Bi$_2$(SeO$_3$)$_2$(SeO$_4$) [C2/c, No. 15], (310) surface
functional: r2SCAN
ionization potential: 6.8 eV

TaW$_2$ [Fmmm, No. 69]
functional: r2SCAN
calculated band gap: 0.0 eV

Sr3Fe2O7 [I4/mmm]
functional: r2SCAN
share of the equilibrium shape on {001}: 44.1 %

Sc$_2$MgN [P6$_3$/mmc, No. 194], (10$\bar{1}$2) surface
functional: r2SCAN
surface energy: 1.3 J/m2